Within HISS, an N dangling bond (backed by two Si) with Se in place of the N near the interface of nitrided SiO2 on Si(110) (located in Si, interface 2 at a distance of 0.2 Å) (remark: one site in one model; the defect moves or rebonds away from this site; not checked against measurements) is found to have a passivation reaction energy (negative if exothermic) exchanging atoms with trigonal Se and N2 molecules (Fermi level at mid-gap of Si) of 0.78 eV.